First-principles data

Within optB88-vdW, the zirconium niobium carbide ZrNbC₂ (#166) (-0.75% [0001] uniaxial strain) is found to have a density of states at the Fermi level of 0.329 states/eV per atom and a mean Fermi velocity ⟨vF⟩ of 6.658 10⁵ m/s.
Within rev-vdW-DF2, Sn2Ge2SSe3 (Pm) (at 2 GPa) is found to have a volume per atom of 23.5 Å³ per atom.
Within PET-OMat-S (machine-learned potential), SnSiC₂ (#156) is found to have a GH of 116.2 GPa, a VRH-averaged elastic modulus E of 279.6 GPa, a c11 of 323.0 GPa, a c12 of 78.26 GPa, a c13 of 56.98 GPa and a c33 of 382.3 GPa.
W₂Mo intermetallic (#164) was studied in r²SCAN, where its min. optical phonon freq. at Γ (imag. as negative) equals 164.1 cm^-1.